DFT results

| Compound | Space group | System | Functional | Remark | Result |
|---|---|---|---|---|---|
| ZrPd2Au(100) slab | I4/mmm | 8.1 Å thick layer | HSE06 hybrid DFT | - | average DOS within approximately ±0.2 eV of the Fermi level 0.571 states/eV per atom |
| Mn2Fe5Co | P-6m2 | (11-20) surface, 6.1 Å film | r2SCAN meta-GGA | - | average DOS within approximately ±0.2 eV of the Fermi level 0.690 states/eV per atom; near-EF spin polarization -59.40 %; largest single-site spin moment (m_max) 4.219 μ_B |
| BaPtIn3 | P4/nmm | (100) surface, 7.2 Å film | HSE12s | - | average DOS within approximately ±0.2 eV of the Fermi level 0.592 states/eV per atom |
| MgTi | P4/nmm | (101) surface, 13.7 Å film | DFT-LDA | - | average DOS within approximately ±0.2 eV of the Fermi level 0.796 states/eV per atom |
| ZrTa2Al4(101) slab | I4/mmm | 8.4 Å thick layer | HSE06 hybrid DFT | - | average DOS within approximately ±0.2 eV of the Fermi level 0.493 states/eV per atom |
| Ir4Rh4Ni | - | (110) film, about 11 Å thick (on the ordered crystal's own axes), with Pt for the outermost Ir | HSE06 hybrid DFT | - | average DOS within approximately ±0.2 eV of the Fermi level 0.896 states/eV per atom |
| CsNaSb(100) slab | I4/mmm | 8.2 Å thick layer | r2SCAN meta-GGA | - | average DOS within approximately ±0.2 eV of the Fermi level 0.708 states/eV per atom |
| La2Pd6Sn | P-3m1 | - | GGA-PBEsol | - | average DOS within approximately ±0.2 eV of the Fermi level 0.540 states/eV per atom; G_VRH 26.09 GPa; E_Hill 72.83 GPa; stiffness matrix element C11 178.4 GPa; stiffness matrix element C12 93.55 GPa; stiffness matrix element C13 90.27 GPa |
| Y3NiAl3Ge2(10-10) slab | P-62m | 11.9 Å thick layer | vdW-DF | - | average DOS within approximately ±0.2 eV of the Fermi level 0.360 states/eV per atom |
| Nb3WMo2(001) slab | Imma | 6.8 Å thick layer | GGA-PBEsol | - | average DOS within approximately ±0.2 eV of the Fermi level 1.112 states/eV per atom |
| Hf5C4N(010) slab | Immm | 4.6 Å thick layer | HSE06 hybrid DFT | - | average DOS within approximately ±0.2 eV of the Fermi level 0.187 states/eV per atom |
| Ba2SrZn2Ga2(11-20) slab | R-3m | 6.7 Å thick layer | HISS | - | average DOS within approximately ±0.2 eV of the Fermi level 0.604 states/eV per atom |
| Hf2ZrN2(11-20) slab | R3m | 11.2 Å thick layer | vdW-DF-cx | - | average DOS within approximately ±0.2 eV of the Fermi level 0.615 states/eV per atom |
| Sr4Mg3Zn2 | C2/m | - | SG4 | - | average DOS within approximately ±0.2 eV of the Fermi level 0.837 states/eV per atom |
| YbNiGa(001) slab | Pnma | 7.3 Å thick layer | GGA-PBEsol | doubtful | average DOS within approximately ±0.2 eV of the Fermi level 1.770 states/eV per atom |
| Pd3Se(100) slab | Cmcm | 7.7 Å thick layer | HSE06 hybrid DFT | - | average DOS within approximately ±0.2 eV of the Fermi level 0.282 states/eV per atom |